DFT results

At the r2SCAN+rVV10 shifted to the HSE06 gap level, CsTlTcBr$_6$ in C2 shows a calculated absorption threshold measured from the band-gap energy of 0.01 eV, a direct absorption edge (α = 10 μm⁻¹) of 2.37 eV, a 589 nm absorption coefficient due to k-conserving transitions of 0.00 per μm and a photovoltaic efficiency limit of a 0.5 μm film from direct optical transitions of 15.1 %.
According to r2SCAN shifted to the HSE06 gap, Tm$_{10}$S$_{19}$ in P4$_2$/n (remark: 4f levels left out) has a calculated absorption threshold measured from the band-gap energy of 1.10 eV, a direct absorption edge (α = 10 μm⁻¹) of 2.48 eV, a 589 nm absorption coefficient due to k-conserving transitions of 0.17 per μm and a photovoltaic efficiency limit of a 0.5 μm film from direct optical transitions of 8.8 %.
At the r2SCAN+rVV10 shifted to the HSE06 gap level, PaSbS$_4$ in C2/m shows a calculated absorption threshold measured from the band-gap energy of 0.47 eV, a direct absorption edge (α = 10 μm⁻¹) of 2.84 eV, a 589 nm absorption coefficient due to k-conserving transitions of 0.00 per μm and a photovoltaic efficiency limit of a 0.5 μm film from direct optical transitions of 12.9 %.
According to r2SCAN shifted to the HSE06 gap, Ba2Cu3O6 in P2/m has a calculated absorption threshold measured from the band-gap energy of 0.02 eV, a direct absorption edge (α = 10 μm⁻¹) of 1.86 eV and a photovoltaic efficiency limit of a 0.5 μm film from direct optical transitions of 28.3 %.
According to r2SCAN shifted to the HSE06 gap, Y$_3$BiO$_3$ in C2/m has a calculated absorption threshold measured from the band-gap energy of 0.58 eV, a direct absorption edge (α = 10 μm⁻¹) of 1.54 eV, a 589 nm absorption coefficient due to k-conserving transitions of 10 per μm and a photovoltaic efficiency limit of a 0.5 μm film from direct optical transitions of 14.0 %.
According to r2SCAN shifted to the HSE06 gap, Ca$_3$Hf$_2$ZrN$_6$ in C2/m has a calculated absorption threshold measured from the band-gap energy of 0.83 eV, a direct absorption edge (α = 10 μm⁻¹) of 2.38 eV, a 589 nm absorption coefficient due to k-conserving transitions of 0.00 per μm and a photovoltaic efficiency limit of a 0.5 μm film from direct optical transitions of 9.7 %.
According to r2SCAN+rVV10 shifted to the HSE06 gap, RbSc$_5$Te$_8$ in C2/m has a calculated absorption threshold measured from the band-gap energy of 0.48 eV, a direct absorption edge (α = 10 μm⁻¹) of 1.95 eV, a 589 nm absorption coefficient due to k-conserving transitions of 20 per μm and a photovoltaic efficiency limit of a 0.5 μm film from direct optical transitions of 20.0 %.
According to r2SCAN+rVV10 shifted to the HSE06 gap, Sn$_4$GeSe$_6$ in Cc has a calculated absorption threshold measured from the band-gap energy of 0.12 eV, a direct absorption edge (α = 10 μm⁻¹) of 1.81 eV, a 589 nm absorption coefficient due to k-conserving transitions of 28 per μm and a photovoltaic efficiency limit of a 0.5 μm film from direct optical transitions of 29.1 %.